Relaxed structures from a DFT study of C on Se's site beside a vacancy of Se in the same plane in free-standing monolayer 2H-MoSe2

They can include metastable forms and reference structures, such as a clean host or a free molecule. Learned potentials proposed many of the starting structures, and made any amorphous part.

A slab (CMo36Se70, charge +2), relaxed in r2SCAN+rVV10:
107
Lattice="19.822 0 0 -9.911 17.1663 0 0 0 19" pbc="T T F"
Se -0.018 1.917 7.712
Se -1.695 4.809 7.684
Se 1.654 4.833 7.808
Se 0.01 7.639 7.849
Se 3.333 1.915 7.883
Se 16.544 1.937 7.874
Se 14.853 4.799 7.886
Se -3.34 7.64 7.856
Se -4.965 10.489 7.938
Se -1.652 10.511 7.918
Se 1.663 10.497 7.949
Se -6.6 13.329 7.944
Se 9.9 13.323 7.945
Se -3.292 13.358 7.948
Se -8.218 16.168 7.861
Se -4.926 16.207 7.933
Se 8.213 16.174 7.871
Se 6.623 1.923 7.972
Se 9.921 1.921 7.987
Se 13.228 1.931 7.969
Se 4.95 4.781 7.968
Se 8.255 4.774 8
Se 11.556 4.775 7.985
Se 3.313 7.636 7.956
Se 6.605 7.625 7.994
Se 9.898 7.62 7.993
Se 13.191 7.628 7.957
Se 4.954 10.481 7.984
Se 8.249 10.472 7.988
Se 11.556 10.475 7.969
Se 6.597 13.328 7.967
Se 0.013 13.366 7.959
Se 3.31 13.356 7.98
Se -1.637 16.228 7.973
Se 1.666 16.23 7.98
Se 4.953 16.217 7.952
Mo 1.591 2.915 9.439
Mo -1.584 3.004 9.416
Mo -3.238 5.703 9.45
Mo -0.111 5.653 9.403
Mo -1.659 8.547 9.519
Mo 9.903 17.135 9.461
Mo 3.294 -0.001 9.553
Mo 6.601 0.01 9.619
Mo 9.925 0.013 9.639
Mo 13.248 0.026 9.626
Mo 16.551 0.026 9.569
Mo 4.924 2.857 9.603
Mo 11.581 2.872 9.643
Mo 14.949 2.9 9.566
Mo 3.242 5.71 9.586
Mo 13.242 5.727 9.613
Mo -4.95 8.572 9.587
Mo 1.63 8.561 9.582
Mo 4.942 8.573 9.643
Mo 11.558 8.578 9.638
Mo -3.308 11.436 9.592
Mo 0 11.439 9.6
Mo 3.301 11.439 9.633
Mo 6.601 11.44 9.644
Mo 9.912 11.437 9.629
Mo 13.216 11.436 9.614
Mo -4.958 14.305 9.601
Mo -1.645 14.308 9.618
Mo 1.657 14.314 9.633
Mo 4.975 14.32 9.627
Mo 8.262 14.314 9.595
Mo 11.557 14.31 9.577
Mo 8.264 2.864 9.651
Mo 6.585 5.72 9.651
Mo 9.914 5.723 9.658
Mo 8.254 8.575 9.657
C -0.014 1.836 10.077
Se 3.177 1.928 11.176
Se 16.729 2.041 11.162
Se 1.436 4.711 11.16
Se 15.011 4.792 11.206
Se -3.25 7.545 11.174
Se -0.076 7.494 11.153
Se -1.655 10.436 11.223
Se -8.293 16.263 11.201
Se 8.301 16.277 11.22
Se 6.575 1.913 11.282
Se 9.928 1.913 11.306
Se 13.297 1.951 11.263
Se 4.882 4.761 11.272
Se 8.247 4.768 11.313
Se 11.602 4.775 11.298
Se 3.247 7.602 11.266
Se 6.587 7.623 11.314
Se 9.917 7.628 11.316
Se 13.242 7.628 11.274
Se -4.94 10.471 11.26
Se 1.626 10.457 11.264
Se 4.941 10.484 11.303
Se 8.26 10.494 11.304
Se 11.573 10.492 11.29
Se -3.306 13.342 11.261
Se -0.002 13.338 11.277
Se -6.617 13.362 11.256
Se 3.312 13.359 11.287
Se 6.625 13.37 11.285
Se 9.914 13.368 11.26
Se -4.986 16.222 11.25
Se -1.656 16.216 11.281
Se 1.679 16.229 11.289
Se 5.007 16.255 11.267

A slab (CMo36Se70), relaxed in r2SCAN+rVV10:
107
Lattice="19.822 0 0 -9.911 17.1663 0 0 0 19" pbc="T T F"
Se -0.019 1.892 7.661
Se -1.676 4.807 7.714
Se 3.342 1.896 7.89
Se 16.523 1.91 7.857
Se 1.63 4.82 7.856
Se 14.861 4.795 7.903
Se -3.329 7.635 7.894
Se 0.011 7.635 7.889
Se -8.232 16.181 7.909
Se 8.231 16.185 7.918
Se 6.623 1.914 7.989
Se 9.918 1.918 8.01
Se 13.22 1.918 7.978
Se 4.937 4.78 7.991
Se 8.25 4.776 8.023
Se 11.556 4.777 8.002
Se 3.303 7.631 7.99
Se 6.598 7.627 8.027
Se 9.897 7.628 8.025
Se 13.197 7.632 7.985
Se -4.963 10.49 7.978
Se -1.648 10.507 7.957
Se 1.66 10.493 7.989
Se 4.953 10.482 8.024
Se 8.248 10.482 8.025
Se 11.552 10.485 8.008
Se -6.598 13.335 7.979
Se 3.308 13.35 8.012
Se 6.596 13.336 8.005
Se 9.903 13.34 7.985
Se -3.293 13.352 7.982
Se 0.012 13.359 7.996
Se -4.926 16.201 7.958
Se -1.635 16.218 7.996
Se 1.659 16.219 8.002
Se 4.95 16.21 7.975
Mo 1.566 2.836 9.438
Mo -1.593 2.935 9.379
Mo -0.01 0.058 9.488
Mo -3.223 5.688 9.468
Mo -0.115 5.673 9.454
Mo 3.301 0.005 9.573
Mo 6.608 0.002 9.638
Mo 13.238 0.017 9.642
Mo 16.543 0.044 9.582
Mo 4.926 2.853 9.612
Mo 14.947 2.89 9.563
Mo 3.228 5.705 9.612
Mo 13.244 5.723 9.628
Mo -1.656 8.546 9.558
Mo -4.945 8.564 9.615
Mo 1.628 8.559 9.62
Mo -6.604 11.439 9.649
Mo -3.302 11.434 9.629
Mo -0.001 11.435 9.638
Mo -8.256 14.316 9.612
Mo -4.953 14.305 9.632
Mo -1.647 14.305 9.648
Mo 8.256 14.327 9.627
Mo 9.921 0.007 9.66
Mo 8.256 2.863 9.667
Mo 11.586 2.873 9.655
Mo 6.58 5.716 9.674
Mo 9.913 5.721 9.678
Mo 4.935 8.569 9.676
Mo 8.249 8.58 9.688
Mo 11.564 8.58 9.666
Mo 3.296 11.438 9.669
Mo 6.602 11.445 9.68
Mo 9.907 11.449 9.665
Mo 1.658 14.311 9.661
Mo 4.964 14.321 9.658
C -0.047 1.939 10.223
Se 3.177 1.923 11.196
Se 16.715 2.04 11.179
Se 1.423 4.674 11.167
Se 15.019 4.775 11.214
Se -3.242 7.525 11.208
Se -0.072 7.502 11.2
Se -8.3 16.289 11.209
Se 8.299 16.31 11.227
Se 6.57 1.908 11.296
Se 9.929 1.916 11.316
Se 13.304 1.946 11.269
Se 4.872 4.745 11.288
Se 8.244 4.764 11.329
Se 11.607 4.772 11.312
Se 3.243 7.588 11.298
Se 6.583 7.616 11.339
Se 9.917 7.627 11.336
Se 13.247 7.617 11.297
Se -1.654 10.434 11.26
Se -4.938 10.463 11.289
Se 1.625 10.455 11.3
Se 4.94 10.483 11.333
Se 8.259 10.499 11.337
Se 11.571 10.496 11.318
Se -3.306 13.342 11.292
Se -0.002 13.341 11.305
Se -6.612 13.368 11.288
Se 3.31 13.361 11.319
Se 6.62 13.382 11.314
Se 9.916 13.39 11.292
Se -4.984 16.229 11.271
Se -1.655 16.216 11.305
Se 1.676 16.23 11.31
Se 5.005 16.266 11.284

A slab (CMo36Se70, net moment 2 μB), relaxed in r2SCAN+rVV10:
107
Lattice="19.822 0 0 -9.911 17.1663 0 0 0 19" pbc="T T F"
Se 0 1.869 7.654
Se 3.331 1.898 7.918
Se 16.511 1.891 7.896
Se -1.666 4.77 7.877
Se 1.645 4.81 7.878
Se 14.854 4.783 7.938
Se 0.017 7.638 7.921
Se -3.333 7.653 7.916
Se -8.229 16.179 7.919
Se 8.234 16.189 7.933
Se 6.619 1.912 8.002
Se 9.917 1.915 8.025
Se 13.22 1.914 8.003
Se 4.945 4.777 7.998
Se 8.253 4.772 8.033
Se 11.557 4.774 8.019
Se 3.303 7.63 8.008
Se 6.6 7.628 8.034
Se 9.901 7.628 8.034
Se 13.202 7.633 8.008
Se -4.963 10.495 7.998
Se -1.648 10.5 7.987
Se 1.66 10.492 8.008
Se 4.954 10.484 8.033
Se 8.251 10.483 8.032
Se 11.555 10.486 8.018
Se -6.599 13.339 7.993
Se 3.306 13.348 8.025
Se 6.6 13.34 8.013
Se 9.906 13.338 7.993
Se -3.293 13.351 8
Se 0.01 13.355 8.013
Se -4.927 16.201 7.972
Se -1.636 16.216 8.013
Se 1.658 16.216 8.02
Se 4.947 16.204 7.99
Mo 0.011 0.071 9.506
Mo -1.517 2.801 9.453
Mo 1.548 2.84 9.465
Mo -0.046 5.698 9.504
Mo -3.273 5.758 9.524
Mo 16.537 0.017 9.604
Mo 4.928 2.857 9.628
Mo 14.924 2.886 9.603
Mo 3.253 5.701 9.633
Mo -1.657 8.543 9.596
Mo -4.942 8.579 9.645
Mo 1.631 8.567 9.647
Mo -8.259 14.314 9.626
Mo -4.953 14.306 9.647
Mo 8.265 14.32 9.639
Mo -6.611 17.163 9.589
Mo 6.605 0.001 9.654
Mo 9.92 0.005 9.677
Mo 13.235 0.009 9.662
Mo 8.254 2.861 9.679
Mo 11.58 2.869 9.673
Mo 6.584 5.716 9.682
Mo 9.912 5.721 9.689
Mo 13.235 5.721 9.653
Mo 4.941 8.573 9.686
Mo 8.251 8.58 9.694
Mo 11.562 8.584 9.68
Mo -6.607 11.444 9.664
Mo -3.304 11.438 9.651
Mo 0.003 11.436 9.659
Mo 3.3 11.438 9.682
Mo 6.605 11.446 9.687
Mo 9.909 11.449 9.674
Mo -1.648 14.303 9.666
Mo 1.657 14.308 9.677
Mo 4.963 14.314 9.67
C -0.02 1.905 10.357
Se 3.173 1.922 11.208
Se 16.685 1.992 11.197
Se 1.484 4.682 11.209
Se 14.983 4.783 11.249
Se -0.051 7.526 11.24
Se -8.298 16.283 11.232
Se 8.314 16.296 11.243
Se 6.568 1.907 11.311
Se 9.922 1.913 11.333
Se 13.283 1.935 11.297
Se 4.891 4.745 11.305
Se 8.245 4.763 11.34
Se 11.593 4.771 11.33
Se -3.261 7.569 11.266
Se 3.26 7.592 11.313
Se 6.589 7.618 11.346
Se 9.915 7.629 11.346
Se 13.238 7.624 11.314
Se -1.653 10.443 11.285
Se -4.946 10.48 11.312
Se 1.634 10.464 11.322
Se 4.947 10.485 11.343
Se 8.261 10.499 11.343
Se 11.567 10.499 11.331
Se -3.307 13.346 11.312
Se -0.002 13.342 11.324
Se -6.615 13.372 11.304
Se 3.312 13.357 11.333
Se 6.626 13.379 11.324
Se 9.918 13.385 11.305
Se -4.984 16.228 11.288
Se -1.658 16.215 11.321
Se 1.672 16.224 11.329
Se 5 16.247 11.304

A slab (CMo36Se70, charge +1, net moment 1 μB), relaxed in r2SCAN+rVV10:
107
Lattice="19.822 0 0 -9.911 17.1663 0 0 0 19" pbc="T T F"
Se -0.018 1.907 7.681
Se -1.684 4.808 7.709
Se 1.643 4.823 7.827
Se 3.336 1.904 7.889
Se 16.533 1.924 7.867
Se 14.857 4.797 7.891
Se -3.336 7.638 7.87
Se 0.012 7.639 7.862
Se -1.65 10.508 7.933
Se -8.224 16.175 7.884
Se -4.925 16.204 7.941
Se 8.225 16.183 7.897
Se 6.622 1.918 7.976
Se 9.919 1.921 7.994
Se 13.224 1.925 7.97
Se 4.942 4.779 7.973
Se 8.252 4.775 8.005
Se 11.555 4.777 7.988
Se 3.307 7.633 7.966
Se 6.6 7.625 8.004
Se 9.897 7.625 8.002
Se 13.194 7.63 7.965
Se -4.964 10.49 7.952
Se 1.662 10.496 7.963
Se 4.954 10.483 7.997
Se 8.248 10.477 7.999
Se 11.553 10.48 7.981
Se -6.599 13.333 7.957
Se 6.597 13.334 7.981
Se 9.902 13.333 7.959
Se -3.293 13.355 7.96
Se 0.013 13.363 7.972
Se 3.31 13.354 7.989
Se -1.635 16.224 7.979
Se 1.663 16.226 7.987
Se 4.952 16.215 7.959
Mo 1.574 2.876 9.44
Mo -1.589 2.96 9.404
Mo -0.102 5.67 9.423
Mo -0.002 0.023 9.479
Mo -3.237 5.701 9.459
Mo -1.658 8.545 9.533
Mo 6.605 0.006 9.624
Mo 9.923 0.011 9.645
Mo 13.243 0.022 9.63
Mo 16.544 0.033 9.576
Mo 4.927 2.856 9.604
Mo 11.584 2.874 9.644
Mo 14.946 2.897 9.562
Mo 3.234 5.71 9.594
Mo 13.242 5.725 9.616
Mo -4.948 8.569 9.596
Mo 1.629 8.561 9.594
Mo 11.561 8.579 9.645
Mo -3.305 11.435 9.605
Mo 0 11.437 9.613
Mo 3.299 11.439 9.644
Mo 9.908 11.444 9.641
Mo 13.216 11.437 9.625
Mo -8.261 14.312 9.591
Mo -4.954 14.305 9.611
Mo -1.646 14.307 9.628
Mo 1.659 14.313 9.641
Mo 4.969 14.321 9.637
Mo 8.26 14.319 9.608
Mo -6.613 17.163 9.561
Mo 8.258 2.865 9.653
Mo 6.581 5.717 9.656
Mo 9.912 5.722 9.661
Mo 4.938 8.572 9.652
Mo 8.25 8.578 9.664
Mo 6.602 11.442 9.655
C -0.039 1.882 10.169
Se 3.179 1.924 11.181
Se 16.715 2.035 11.173
Se 1.434 4.699 11.162
Se 15.009 4.785 11.208
Se -3.249 7.54 11.188
Se -0.071 7.503 11.171
Se -1.654 10.435 11.235
Se -8.293 16.271 11.206
Se 8.3 16.289 11.221
Se 6.574 1.91 11.284
Se 9.928 1.916 11.305
Se 13.298 1.949 11.263
Se 4.876 4.754 11.275
Se 8.245 4.767 11.314
Se 11.602 4.775 11.299
Se 3.247 7.597 11.276
Se 6.584 7.62 11.319
Se 9.916 7.629 11.317
Se 13.243 7.624 11.28
Se -4.94 10.469 11.268
Se 1.626 10.457 11.276
Se 4.941 10.484 11.31
Se 8.259 10.496 11.313
Se 11.57 10.494 11.297
Se -3.305 13.341 11.271
Se -0.001 13.34 11.284
Se -6.613 13.363 11.266
Se 3.311 13.359 11.297
Se 6.621 13.374 11.294
Se 9.916 13.377 11.272
Se -4.981 16.224 11.257
Se -1.655 16.215 11.288
Se 1.677 16.23 11.294
Se 5.002 16.258 11.273

A slab (CMo36Se70, charge +1, net moment 3 μB), relaxed in r2SCAN+rVV10:
107
Lattice="19.822 0 0 -9.911 17.1663 0 0 0 19" pbc="T T F"
Se 0.004 1.868 7.652
Se 3.327 1.9 7.919
Se 16.512 1.895 7.894
Se -1.668 4.774 7.879
Se 1.643 4.814 7.882
Se 14.852 4.78 7.933
Se 0.016 7.638 7.925
Se -3.332 7.66 7.909
Se -8.227 16.182 7.921
Se 8.231 16.191 7.932
Se 6.618 1.916 8.002
Se 9.916 1.915 8.023
Se 13.217 1.916 8
Se 4.943 4.777 7.998
Se 8.249 4.775 8.03
Se 11.556 4.778 8.016
Se 3.299 7.632 8.007
Se 6.599 7.631 8.033
Se 9.9 7.628 8.032
Se 13.2 7.636 8.004
Se -4.963 10.496 7.996
Se -1.65 10.503 7.984
Se 1.661 10.495 8.006
Se 4.954 10.483 8.031
Se 8.248 10.484 8.029
Se 11.556 10.489 8.016
Se -6.601 13.341 7.991
Se 3.303 13.349 8.022
Se 6.6 13.342 8.012
Se 9.907 13.338 7.99
Se -3.292 13.354 7.999
Se 0.01 13.356 8.011
Se -4.928 16.201 7.971
Se -1.64 16.219 8.01
Se 1.659 16.22 8.018
Se 4.948 16.204 7.988
Mo 0.009 0.069 9.507
Mo -1.514 2.801 9.452
Mo 1.546 2.843 9.469
Mo -0.048 5.698 9.513
Mo -3.279 5.768 9.518
Mo 16.535 0.022 9.605
Mo 4.925 2.856 9.629
Mo 14.922 2.883 9.603
Mo 3.255 5.705 9.636
Mo -1.657 8.548 9.596
Mo -4.943 8.577 9.643
Mo 1.63 8.572 9.649
Mo -8.262 14.315 9.626
Mo -4.954 14.306 9.648
Mo 8.268 14.323 9.638
Mo -6.608 17.165 9.593
Mo 6.602 0.005 9.654
Mo 9.918 0.004 9.676
Mo 13.238 0.012 9.661
Mo 8.256 2.864 9.679
Mo 11.578 2.874 9.672
Mo 6.582 5.72 9.682
Mo 9.909 5.72 9.687
Mo 13.237 5.724 9.651
Mo 4.938 8.572 9.687
Mo 8.253 8.582 9.693
Mo 11.56 8.586 9.678
Mo -6.605 11.447 9.663
Mo -3.306 11.441 9.651
Mo 0 11.436 9.658
Mo 3.301 11.44 9.682
Mo 6.602 11.448 9.686
Mo 9.906 11.448 9.673
Mo -1.645 14.307 9.665
Mo 1.655 14.311 9.677
Mo 4.96 14.314 9.669
C -0.018 1.898 10.361
Se 3.17 1.923 11.212
Se 16.689 1.999 11.199
Se 1.488 4.687 11.214
Se 14.983 4.783 11.246
Se -0.052 7.529 11.244
Se -8.297 16.284 11.235
Se 8.31 16.297 11.244
Se 6.569 1.912 11.313
Se 9.922 1.914 11.333
Se 13.279 1.937 11.299
Se 4.892 4.745 11.308
Se 8.242 4.767 11.341
Se 11.594 4.776 11.33
Se -3.26 7.571 11.267
Se 3.258 7.595 11.317
Se 6.59 7.621 11.348
Se 9.914 7.628 11.346
Se 13.236 7.626 11.314
Se -1.656 10.447 11.287
Se -4.946 10.479 11.312
Se 1.634 10.469 11.324
Se 4.947 10.486 11.344
Se 8.258 10.5 11.344
Se 11.567 10.501 11.331
Se -3.306 13.35 11.313
Se -0.001 13.342 11.325
Se -6.617 13.373 11.306
Se 3.308 13.359 11.334
Se 6.626 13.382 11.323
Se 9.917 13.383 11.307
Se -4.983 16.227 11.292
Se -1.66 16.218 11.323
Se 1.673 16.228 11.329
Se 5 16.247 11.305

A slab (CMo36Se70, charge +1, net moment 1 μB), relaxed in HSE06:
107
Lattice="19.6876 0 0 -9.8438 17.05 0 0 0 19" pbc="T T F"
Se -0.023 1.895 7.725
Se -1.677 4.785 7.699
Se 1.635 4.799 7.817
Se 3.318 1.895 7.882
Se 16.419 1.918 7.861
Se 14.754 4.768 7.886
Se -3.317 7.588 7.864
Se 0.013 7.588 7.857
Se -4.931 10.419 7.948
Se -1.638 10.438 7.927
Se -8.164 16.053 7.868
Se -4.893 16.095 7.937
Se 8.166 16.061 7.884
Se 6.579 1.906 7.97
Se 9.851 1.908 7.991
Se 13.132 1.913 7.965
Se 4.91 4.749 7.969
Se 8.196 4.743 8.001
Se 11.476 4.744 7.984
Se 3.288 7.584 7.96
Se 6.556 7.573 8
Se 9.83 7.572 7.999
Se 13.104 7.578 7.961
Se 1.651 10.426 7.958
Se 4.921 10.412 7.993
Se 8.192 10.404 7.995
Se 11.474 10.407 7.977
Se -6.553 13.238 7.951
Se 6.551 13.24 7.975
Se 9.835 13.236 7.955
Se -3.271 13.265 7.954
Se 0.013 13.274 7.968
Se 3.288 13.264 7.985
Se -1.624 16.114 7.975
Se 1.652 16.116 7.982
Se 4.921 16.107 7.956
Mo 1.582 2.875 9.428
Mo -1.602 2.965 9.398
Mo -0.102 5.631 9.409
Mo -3.219 5.664 9.445
Mo -1.647 8.487 9.521
Mo -6.575 17.047 9.547
Mo 9.843 17.036 9.461
Mo 6.56 0.008 9.612
Mo 9.856 0.011 9.634
Mo 13.154 0.023 9.619
Mo 16.44 0.035 9.563
Mo 4.895 2.837 9.592
Mo 8.201 2.846 9.642
Mo 11.506 2.856 9.632
Mo 14.842 2.88 9.551
Mo 3.213 5.675 9.582
Mo 6.537 5.679 9.645
Mo 13.152 5.686 9.605
Mo 1.62 8.503 9.582
Mo 4.905 8.514 9.641
Mo 11.483 8.52 9.634
Mo 14.772 8.51 9.584
Mo -3.281 11.358 9.593
Mo 0 11.36 9.6
Mo 3.277 11.362 9.633
Mo 6.558 11.364 9.644
Mo 9.841 11.363 9.629
Mo 13.127 11.357 9.613
Mo -8.204 14.21 9.577
Mo -4.921 14.207 9.598
Mo -1.636 14.21 9.616
Mo 1.65 14.217 9.629
Mo 4.937 14.224 9.625
Mo 8.203 14.217 9.595
Mo 9.845 5.683 9.651
Mo 8.194 8.519 9.654
C -0.043 1.855 10.091
Se 1.428 4.672 11.149
Se 3.159 1.912 11.164
Se 13.208 1.937 11.245
Se 16.596 2.024 11.161
Se 14.906 4.755 11.191
Se -3.226 7.489 11.17
Se -0.071 7.452 11.15
Se -4.905 10.397 11.25
Se -1.643 10.364 11.215
Se -6.568 13.27 11.248
Se -4.951 16.115 11.235
Se -8.235 16.153 11.19
Se 8.246 16.172 11.205
Se 6.528 1.898 11.267
Se 9.86 1.904 11.286
Se 4.843 4.723 11.256
Se 8.189 4.735 11.297
Se 11.523 4.743 11.282
Se 3.226 7.548 11.259
Se 6.539 7.568 11.301
Se 9.848 7.577 11.3
Se 13.154 7.572 11.263
Se 1.615 10.386 11.256
Se 4.907 10.413 11.292
Se 8.203 10.424 11.296
Se 11.492 10.421 11.279
Se -3.284 13.251 11.252
Se -0.001 13.25 11.264
Se 3.29 13.269 11.278
Se 6.577 13.282 11.276
Se 9.849 13.283 11.253
Se -1.645 16.106 11.269
Se 1.666 16.12 11.276
Se 4.973 16.15 11.252

A slab (CMo36Se70, net moment 2 μB), relaxed in HSE06:
107
Lattice="19.6876 0 0 -9.8438 17.05 0 0 0 19" pbc="T T F"
Se 0.001 1.851 7.666
Se 3.31 1.886 7.919
Se 16.39 1.872 7.895
Se -1.651 4.741 7.889
Se 14.75 4.746 7.94
Se 1.637 4.785 7.882
Se -3.309 7.607 7.916
Se 0.021 7.588 7.926
Se -8.17 16.066 7.919
Se 8.175 16.076 7.932
Se 6.574 1.9 8.004
Se 9.848 1.901 8.026
Se 13.128 1.899 8.006
Se 4.914 4.746 8.001
Se 8.198 4.741 8.033
Se 11.477 4.741 8.019
Se 3.283 7.58 8.012
Se 6.557 7.577 8.036
Se 9.835 7.577 8.035
Se 13.114 7.581 8.009
Se -4.929 10.426 7.999
Se -1.635 10.429 7.991
Se 1.651 10.422 8.01
Se 4.922 10.413 8.034
Se 8.196 10.412 8.032
Se 11.478 10.415 8.018
Se -6.553 13.248 7.994
Se 6.555 13.248 8.014
Se 9.841 13.248 7.994
Se -3.27 13.261 8.001
Se 0.01 13.265 8.015
Se 3.283 13.256 8.026
Se -4.893 16.091 7.973
Se -1.626 16.106 8.014
Se 1.645 16.105 8.021
Se 4.91 16.091 7.991
Mo -1.515 2.772 9.445
Mo 0.011 0.06 9.497
Mo 1.543 2.826 9.461
Mo -3.258 5.727 9.519
Mo -0.034 5.665 9.504
Mo 6.56 0.002 9.648
Mo 16.422 0.015 9.597
Mo 4.895 2.839 9.623
Mo 14.82 2.861 9.601
Mo 3.234 5.663 9.63
Mo 13.144 5.681 9.646
Mo -4.908 8.522 9.638
Mo -1.644 8.486 9.594
Mo 1.623 8.511 9.644
Mo -3.281 11.361 9.646
Mo -8.202 14.217 9.62
Mo -4.919 14.21 9.641
Mo 8.21 14.223 9.631
Mo -6.566 17.047 9.583
Mo 9.852 0.005 9.672
Mo 13.143 0.006 9.657
Mo 8.198 2.842 9.673
Mo 11.499 2.849 9.667
Mo 6.542 5.679 9.676
Mo 9.845 5.683 9.682
Mo 4.91 8.515 9.681
Mo 8.197 8.522 9.688
Mo 11.485 8.526 9.673
Mo -6.562 11.367 9.658
Mo 0.004 11.36 9.655
Mo 3.279 11.36 9.677
Mo 6.562 11.368 9.681
Mo 9.843 11.371 9.667
Mo -1.637 14.207 9.66
Mo 1.646 14.21 9.672
Mo 4.929 14.215 9.664
C -0.025 1.892 10.339
Se 3.152 1.908 11.197
Se 16.561 1.967 11.19
Se 1.485 4.649 11.201
Se 14.875 4.75 11.238
Se -0.045 7.481 11.231
Se -8.24 16.173 11.219
Se 8.257 16.185 11.228
Se 6.523 1.895 11.298
Se 9.853 1.901 11.32
Se 13.189 1.919 11.285
Se 4.863 4.713 11.294
Se 8.191 4.732 11.327
Se 11.514 4.739 11.317
Se -3.241 7.522 11.257
Se 3.242 7.542 11.303
Se 6.547 7.567 11.334
Se 9.849 7.578 11.332
Se 13.149 7.572 11.3
Se -4.913 10.41 11.299
Se -1.641 10.375 11.274
Se 1.625 10.395 11.311
Se 4.916 10.415 11.331
Se 8.207 10.428 11.33
Se 11.49 10.428 11.318
Se -6.57 13.282 11.291
Se -3.285 13.257 11.299
Se -0.002 13.253 11.312
Se 3.29 13.266 11.321
Se 6.583 13.289 11.31
Se 9.851 13.294 11.291
Se -4.95 16.119 11.275
Se -1.648 16.106 11.308
Se 1.659 16.113 11.317
Se 4.965 16.133 11.291

A slab (CMo36Se70, charge +2), relaxed in HSE06:
107
Lattice="19.6876 0 0 -9.8438 17.05 0 0 0 19" pbc="T T F"
Se -1.688 4.776 7.706
Se -0.025 1.913 7.762
Se 1.649 4.809 7.793
Se 0.011 7.59 7.841
Se -8.164 16.049 7.847
Se 3.309 1.911 7.887
Se 16.438 1.931 7.896
Se 14.756 4.766 7.89
Se -3.324 7.587 7.854
Se 3.293 7.588 7.945
Se -4.933 10.418 7.934
Se -1.642 10.44 7.913
Se 1.65 10.429 7.94
Se -6.557 13.236 7.938
Se 9.831 13.225 7.936
Se -3.275 13.269 7.942
Se 8.144 16.049 7.859
Se -4.898 16.102 7.931
Se 6.577 1.912 7.967
Se 9.853 1.911 7.986
Se 13.139 1.918 7.97
Se 8.201 4.742 7.995
Se 11.479 4.742 7.983
Se 4.918 4.752 7.962
Se 6.561 7.571 7.986
Se 9.831 7.567 7.987
Se 13.103 7.572 7.954
Se 4.92 10.41 7.974
Se 8.192 10.397 7.978
Se 11.476 10.399 7.961
Se 6.546 13.233 7.958
Se 0.01 13.279 7.954
Se 3.285 13.266 7.971
Se -1.629 16.121 7.969
Se 1.652 16.122 7.977
Se 4.917 16.108 7.951
Mo 1.59 2.93 9.441
Mo -1.569 3.006 9.443
Mo -0.092 5.618 9.391
Mo 9.831 16.978 9.448
Mo -3.224 5.675 9.453
Mo -1.648 8.487 9.508
Mo -6.586 17.047 9.544
Mo 6.552 0.013 9.608
Mo 9.854 0.014 9.63
Mo 13.156 0.024 9.618
Mo 16.444 0.014 9.564
Mo 4.896 2.846 9.593
Mo 8.203 2.847 9.64
Mo 11.504 2.855 9.635
Mo 14.842 2.884 9.568
Mo 3.222 5.681 9.574
Mo 6.541 5.682 9.638
Mo 9.847 5.684 9.646
Mo 13.154 5.686 9.608
Mo 1.622 8.504 9.565
Mo 4.909 8.516 9.627
Mo 8.196 8.516 9.642
Mo 11.481 8.518 9.624
Mo 14.769 8.513 9.577
Mo -3.286 11.36 9.58
Mo -0.001 11.362 9.585
Mo 3.277 11.361 9.617
Mo 6.556 11.359 9.627
Mo 9.843 11.356 9.613
Mo 13.123 11.354 9.6
Mo -4.928 14.21 9.588
Mo -1.64 14.212 9.605
Mo 1.646 14.217 9.619
Mo 4.937 14.22 9.614
Mo 8.202 14.202 9.581
Mo 11.474 14.208 9.564
C 0.016 1.792 10.005
Se 16.606 2.013 11.15
Se -0.069 7.45 11.132
Se 3.16 1.92 11.162
Se 1.438 4.698 11.161
Se 14.902 4.765 11.2
Se -3.23 7.507 11.163
Se 3.229 7.559 11.246
Se -4.909 10.402 11.24
Se -1.644 10.367 11.202
Se 1.614 10.388 11.24
Se -6.575 13.267 11.235
Se -3.289 13.252 11.241
Se 9.845 13.268 11.24
Se -8.24 16.14 11.189
Se -4.957 16.114 11.23
Se 8.244 16.143 11.21
Se 6.529 1.902 11.267
Se 9.857 1.902 11.288
Se 13.2 1.935 11.252
Se 4.851 4.736 11.255
Se 8.191 4.737 11.294
Se 11.52 4.745 11.283
Se 6.542 7.572 11.292
Se 9.848 7.578 11.294
Se 13.15 7.578 11.258
Se 4.907 10.413 11.278
Se 8.203 10.42 11.281
Se 11.491 10.418 11.268
Se -0.004 13.249 11.254
Se 3.288 13.265 11.266
Se 6.575 13.271 11.264
Se -1.65 16.106 11.263
Se 1.663 16.117 11.271
Se 4.969 16.136 11.25
